DFT results

r2SCAN gives AgZnSb (space group P-43m) a crystal density of 7.90 g/cm3, a cohesive energy of the solid of 2.25 eV/atom and a total density of states (TDOS) at EF of 0.174 per eV per atom.

r2SCAN predicts that SrNiH3 (space group Cmcm) has a calculated electronic band gap of 0.30 eV.

Boltzmann equation in r²SCAN predicts that In3O3N (space group R-3m) (temperature: 300) has an average κL (r2SCAN, 300 K) of 19.3 W/m·K, a smallest eigenvalue of the κL tensor at 300 K (r2SCAN-BTE) of 18.68 W/m·K, a max/min LTC anisotropy at 300 K (DFT-r2SCAN + BTE) of 1.10, a mean relative phonon linewidth at 300 K (BTE, r2SCAN) of 1.47 % and a proportion of κL due to wave-like phonon tunnelling at 300 K (Boltzmann equation, r2SCAN) of 1.56 %.

HSE06 predicts that LaBiO2S (space group Cmcm) has a heat of formation of -2.10 eV/atom.

r2SCAN gives BaCa2O3 (space group P-3m1) a r2SCAN-calculated ε_inf of 3.77.

r²SCAN+rVV10 gives the ScAgCd(112) surface (space group I4mm) an E_surf of 1.40 J/m².

Boltzmann equation in PET-OMat, on a structure that the potential relaxed and DFT didn't predicts that CuO (space group P42/m) (temperature: 300, grain: 50) (remark: without scattering by spins) has a MLIP-BTE ⟨κ_lat⟩ at 300 K of 9.38 W/m·K, a κph at 300 K along the most thermally conductive direction, from the BTE using a machine learning potential (MLP) of 9.45 W/m·K, a lowest directional lattice thermal conductivity at 300 K from the Boltzmann transport equation with a machine-learning interatomic potential of 9.25 W/m·K, a κph anisotropy ratio (max/min, 300 K, MLFF + BTE) of 1.02, an isotropic average of κl at 300 K in the absence of isotopic disorder (MLFF-based Boltzmann transport calculation) of 9.49 W/m·K and a lattice contribution to the a-axis thermal conductivity at 300 K (MLFF + BTE) of 9.45 W/m·K. In the lab, CuO (C2/c) shows a thermal conductivity of 17.7 W/(m K) (ceramic, 310.9 K) and a thermal conductivity of 17.7 W/(m K) (ceramic, 311 K, bulk density 6.76 g/cm3).

r2SCAN predicts that CdBi2O (space group P2/m) (wavelength: 633, thickness: 10) has a flat-surface solar absorptance of 29 %, a T_vis (daylight, 10 nm thick film) of 15 %, a hyperbolic bandwidth of 0.00 eV, a reflectance difference between polarizations at 633 nm of 6 points, a ⟨σ_abs⟩/V over the 400–700 nm band for a small sphere in H₂O of 10.8 μm² per μm³ and a ⟨σ_abs⟩/V over the 700–1350 nm band for a small sphere in H₂O of 2.2 μm² per μm³.

r2SCAN predicts that Mo2Ru (space group I4/mmm) has a root-mean-square band velocity at EF of 5.21 10⁵ m/s.

vdW-DF3-opt2 gives CuTeSe (space group P3m1) a cell volume per atom of 20.8 Å^3/atom.

HSE06 predicts that Li2CuBN2 (space group P42/mnm) has a calculated direct gap Eg^dir of 3.73 eV.

r²SCAN+rVV10 gives ordered Cs1.5K0.5NaYOF5 (space group Immm) a heat of formation of -3.32 eV/atom.